An O atom (bonded to 4 In; 3.31 Å from the defect) at an O vacancy (charge 0; the missing O was bonded to 3 In and 1 Ga; nearest metals Ga at 1.7 Å, In at 1.9 Å, In at 2.4 Å, In at 2.9 Å and In at 3.5 Å) in amorphous In-Ga-Zn-O (In:Ga:Zn = 10:1:1) was studied in HSE06 on r2SCAN geometries (remark: such values missed their lab check; a learned potential made the glass), where its quadrupole coupling C_Q of ¹⁷O equals 3.71 MHz.

Within LAK on r2SCAN geometries, an O atom (bonded to 1 In and 3 Zn; 3.14 Å from the defect) at an O vacancy with one H 2.3 Å away (charge -1; as H on metal; the missing O was bonded to 1 In and 3 Zn; the metals nearest to the vacant site are In at 1.9 Å, Zn at 2.0 Å, Zn at 2.2 Å, Zn at 2.2 Å and In at 3.0 Å) in amorphous In-Zn oxide (In:Zn = 1:1) (remark: such values missed their lab check; a learned potential made the glass; it may ionize in a larger cell; metals trap two of the electrons, and in HSE06 such forms are almost never as stable as charge +1) is found to have a quadrupole coupling C_Q of ¹⁷O of -1.80 MHz.

An O atom (bonded to 1 Ga and 3 Zn; 3.71 Å from the defect) at an O vacancy (charge +2; the missing O was bonded to 2 Ga and 1 Zn; nearest metals Ga at 1.9 Å, Zn at 2.0 Å, Ga at 2.7 Å, Ga at 3.3 Å and Zn at 3.4 Å) in amorphous Ga-Zn oxide (Ga:Zn = 1:1) was studied in LAK on r2SCAN geometries (remark: such values missed their lab check; a learned potential made the glass), where its quadrupole coupling C_Q of ¹⁷O equals 3.04 MHz.

An O atom (bonded to 2 In and 2 Ga at 1.94 to 2.23 Å) in amorphous In-Ga-O with In:Ga = 2:1 (defect-free, quenched sample 5) was studied in LAK on r2SCAN geometries (remark: such values missed their lab check; a learned potential made the glass), where its quadrupole coupling C_Q of ¹⁷O equals -2.45 MHz.

Within HSE06 on r2SCAN geometries, an O atom (bonded to 4 Zn; 3.10 Å from the defect) at an O vacancy (charge +2; the missing O was bonded to 4 Zn; nearest metals Zn at 2.3 Å, Zn at 2.4 Å, Zn at 2.6 Å, Zn at 3.3 Å and Zn at 3.4 Å) in amorphous Ga-Zn-O with Ga:Zn = 1:5 (remark: such values missed their lab check; a learned potential made the glass) is found to have a quadrupole coupling C_Q of ¹⁷O of -1.31 MHz.

Within HSE06 on r2SCAN geometries, an O atom (bonded to 2 In and 2 Zn; 3.12 Å from the defect) at an O vacancy holding one H (charge -1; as H on metal; the missing O was bonded to 4 Zn; nearest metals Zn at 1.8 Å, Zn at 1.9 Å, Zn at 2.1 Å, Zn at 2.1 Å and Ga at 3.5 Å) in amorphous In-Ga-Zn oxide (In:Ga:Zn = 5:1:6) (remark: such values missed their lab check; a learned potential made the glass; it may ionize in a larger cell; metals trap two of the electrons, and in HSE06 such forms are almost never as stable as charge +1) is found to have a quadrupole coupling C_Q of ¹⁷O of -1.81 MHz.

An O atom (bonded to 3 Ga; 3.54 Å from the defect) at an O vacancy (charge 0; the missing O was bonded to 2 Ga and 1 Zn; nearest metals Zn at 1.3 Å, Ga at 1.5 Å, Ga at 2.9 Å, Ga at 3.2 Å and Ga at 3.3 Å) in amorphous In-Ga-Zn oxide (In:Ga:Zn = 1:4:1) was studied in LAK on r2SCAN geometries (remark: such values missed their lab check; a learned potential made the glass), where its quadrupole coupling C_Q of ¹⁷O equals 4.86 MHz.

Within LAK on r2SCAN geometries, an O atom (bonded to 3 In and 1 Zn at 1.99 to 2.21 Å) (the lower in coupling of 2 such) in amorphous In-Ga-Zn oxide (In:Ga:Zn = 2:1:3) (defect-free, quenched sample 5) (remark: such values missed their lab check; a learned potential made the glass) is found to have a quadrupole coupling C_Q of ¹⁷O of -2.79 MHz.

Within LAK on r2SCAN geometries, an O atom (bonded to 2 Ga and 1 Zn at 1.81 to 2.08 Å) in amorphous Ga-Zn-O with Ga:Zn = 2:1 (defect-free, quenched sample 3) (remark: such values missed their lab check; a learned potential made the glass) is found to have a quadrupole coupling C_Q of ¹⁷O of 3.08 MHz.

An O atom (bonded to 4 In; 2.61 Å from the defect) at an O vacancy holding one H (charge -1; as H on metal; the missing O was bonded to 3 In; nearest metals In at 1.7 Å, In at 1.9 Å, In at 2.3 Å, Zn at 3.0 Å and In at 3.8 Å) in amorphous In-Zn-O with In:Zn = 5:1 was studied in DFT (r2SCAN) (remark: such values missed their lab check; a learned potential made the glass; it may ionize in a larger cell; metals trap two of the electrons, and in HSE06 such forms are almost never as stable as charge +1), where its quadrupole coupling C_Q of ¹⁷O equals 2.29 MHz and its field-gradient asymmetry η equals 0.72.

Within DFT (r2SCAN), an O atom (neighbours In at 2.10 Å (which has 5 O), In at 2.11 Å (5 O), In at 2.14 Å (5 O); 2.44 Å from the defect) at an O vacancy holding two H (charge 0; as two H on metals; the missing O was bonded to 4 In; nearest metals In at 2.1 Å, In at 2.3 Å, In at 2.4 Å, In at 2.8 Å and Zn at 3.7 Å) in amorphous In-Zn oxide (In:Zn = 2:1) (remark: such values missed their lab check; a learned potential made the glass) is found to have a quadrupole coupling C_Q of ¹⁷O of 4.80 MHz and a field-gradient asymmetry η of 0.55.

Within LAK on r2SCAN geometries, an O atom (bonded to 1 In, 1 Ga and 1 Zn; 2.54 Å from the defect) at an O vacancy holding one H (charge +1; as H on metal; the missing O was bonded to 2 In, 1 Ga and 1 Zn; nearest metals Ga at 1.9 Å, Zn at 2.1 Å, In at 2.3 Å, In at 2.7 Å and In at 3.2 Å) in amorphous In-Ga-Zn-O (In:Ga:Zn = 3:2:1) (remark: such values missed their lab check; a learned potential made the glass) is found to have a quadrupole coupling C_Q of ¹⁷O of 2.36 MHz.

An O atom (bonded to 3 In; 2.76 Å from the defect) at interstitial H (charge +1; as a hydroxyl; nearest metals In at 2.4 Å, In at 2.4 Å, In at 2.8 Å, In at 2.9 Å and In at 2.9 Å) in amorphous In-Ga oxide (In:Ga = 3:1) was studied in LAK on r2SCAN geometries (remark: such values missed their lab check; a learned potential made the glass), where its quadrupole coupling C_Q of ¹⁷O equals 3.04 MHz.

An O atom (neighbours Zn at 1.89 Å (which has 4 O), Zn at 2.02 Å (4 O), Ga at 2.02 Å (5 O), Zn at 2.03 Å (4 O); 3.12 Å from the defect) at an O vacancy with one H 3.6 Å away (charge -1; as H on metal; the missing O was bonded to 4 Zn; the metals nearest to the vacant site are Zn at 1.6 Å, In at 1.6 Å, Zn at 1.9 Å, Zn at 3.3 Å and Zn at 3.5 Å) in amorphous In-Ga-Zn-O (In:Ga:Zn = 1:3:6) was studied in LAK on r2SCAN geometries (remark: such values missed their lab check; a learned potential made the glass; metals trap two of the electrons, and in HSE06 such forms are almost never as stable as charge +1), where its quadrupole coupling C_Q of ¹⁷O equals -1.44 MHz and its field-gradient asymmetry η equals 0.21.

An O atom (bonded to 1 In and 3 Ga; to 1 In and 2 Ga without the defect; 2.38 Å from the defect) at an O vacancy (charge 0; the missing O was bonded to 2 In and 2 Ga; nearest metals Ga at 1.0 Å, Ga at 2.2 Å, In at 2.2 Å, In at 2.8 Å and Ga at 3.2 Å) in amorphous In-Ga-O with In:Ga = 1:5 was studied in HSE06 on r2SCAN geometries (remark: such values missed their lab check; a learned potential made the glass), where its quadrupole coupling C_Q of ¹⁷O equals -2.85 MHz.

Within DFT (r2SCAN), an O atom (bonded to 1 In, 1 Ga and 2 Zn; 3.88 Å from the defect) at interstitial H (charge +1; as a hydroxyl; nearest metals Ga at 2.3 Å, Zn at 2.4 Å, Zn at 2.5 Å, Zn at 2.7 Å and Ga at 2.9 Å) in amorphous In-Ga-Zn-O (In:Ga:Zn = 1:3:2) (remark: such values missed their lab check; a learned potential made the glass; includes a lasting rearrangement of the glass) is found to have a quadrupole coupling C_Q of ¹⁷O of -2.82 MHz and a field-gradient asymmetry η of 0.43.

An O atom (bonded to 1 Ga and 3 Zn; 2.94 Å from the defect) at an O vacancy holding one H (charge +1; as H on metal; the missing O was bonded to 1 Ga and 3 Zn; nearest metals Zn at 1.7 Å, Zn at 2.3 Å, Zn at 2.5 Å, Zn at 2.6 Å and Ga at 3.3 Å) in amorphous Ga-Zn-O with Ga:Zn = 1:2 was studied in LAK on r2SCAN geometries (remark: such values missed their lab check; a learned potential made the glass; includes a lasting rearrangement of the glass), where its quadrupole coupling C_Q of ¹⁷O equals -0.78 MHz.

An O atom (bonded to 1 In and 2 Ga; to 2 In and 2 Ga without the defect; 2.77 Å from the defect) at interstitial H (charge -1; as a hydroxyl; nearest metals Ga at 2.3 Å, Ga at 2.3 Å, Ga at 2.7 Å, In at 2.8 Å and In at 2.9 Å) in amorphous In-Ga-Zn-O (In:Ga:Zn = 2:3:1) was studied in LAK on r2SCAN geometries (remark: such values missed their lab check; a learned potential made the glass; metals trap two of the electrons, and in HSE06 such forms are almost never as stable as charge +1), where its quadrupole coupling C_Q of ¹⁷O equals 4.21 MHz.

An O atom (bonded to 3 In and 1 Zn; to 4 In without the defect; 2.43 Å from the defect) at an O vacancy holding two H (charge 0; as two H on metals; the missing O was bonded to 3 In; nearest metals In at 1.9 Å, In at 2.1 Å, In at 2.3 Å, In at 3.1 Å and Ga at 3.4 Å) in amorphous In-Ga-Zn-O (In:Ga:Zn = 2:1:1) was studied in LAK on r2SCAN geometries (remark: such values missed their lab check; a learned potential made the glass), where its quadrupole coupling C_Q of ¹⁷O equals 4.45 MHz.

An O atom (bonded to 2 In and 2 Zn; to 2 In and 3 Zn without the defect; 2.87 Å from the defect) at an O vacancy holding two H (charge +2; as one H on metal and a hydroxyl; the missing O was bonded to 2 In and 2 Zn; nearest metals In at 2.1 Å, Zn at 2.1 Å, Zn at 2.4 Å, In at 2.8 Å and Zn at 3.0 Å) in amorphous In-Zn-O with In:Zn = 1:2 was studied in DFT (r2SCAN) (remark: such values missed their lab check; a learned potential made the glass), where its quadrupole coupling C_Q of ¹⁷O equals 1.90 MHz and its field-gradient asymmetry η equals 0.67.

An O atom (of a hydroxyl; neighbours Zn at 2.06 Å (which has 4 O), In at 2.16 Å (5 O), In at 2.30 Å (6 O); H at 1.019 Å; 1.02 Å from the defect) at interstitial H (charge +1; as a hydroxyl; nearest metals Zn at 2.3 Å, Zn at 2.4 Å, In at 2.6 Å, In at 2.8 Å and In at 2.9 Å) in amorphous In-Zn-O with In:Zn = 1:3 was studied in LAK on r2SCAN geometries (remark: such values missed their lab check; a learned potential made the glass; the sign means little, as η is near 1), where its quadrupole coupling C_Q of ¹⁷O equals -3.62 MHz and its field-gradient asymmetry η equals 0.74.

Within LAK on r2SCAN geometries, an O atom (bonded to 2 In and 1 Ga; 3.08 Å from the defect) at an O vacancy (charge +2; the missing O was bonded to 3 In and 1 Ga; nearest metals In at 2.4 Å, In at 2.4 Å, Ga at 2.5 Å, In at 2.6 Å and Ga at 3.1 Å) in amorphous In-Ga-O with In:Ga = 1:1 (remark: such values missed their lab check; a learned potential made the glass; includes a lasting rearrangement of the glass) is found to have a quadrupole coupling C_Q of ¹⁷O of 4.67 MHz.

An O atom (bonded to 2 In, 1 Ga and 1 Zn at 1.85 to 2.64 Å) in amorphous In-Ga-Zn-O (In:Ga:Zn = 3:1:1) (defect-free, quenched sample 7) was studied in LAK on r2SCAN geometries (remark: such values missed their lab check; a learned potential made the glass), where its quadrupole coupling C_Q of ¹⁷O equals 3.52 MHz.

Within DFT (r2SCAN), an O atom (bonded to 2 Ga and 1 Zn; 3.82 Å from the defect) at interstitial H (charge +1; as a hydroxyl; nearest metals Ga at 2.5 Å, Ga at 2.5 Å, Ga at 2.8 Å, Zn at 3.1 Å and Zn at 3.3 Å) in amorphous Ga-Zn oxide (Ga:Zn = 5:1) (remark: such values missed their lab check; a learned potential made the glass) is found to have a quadrupole coupling C_Q of ¹⁷O of 3.67 MHz and a field-gradient asymmetry η of 0.65.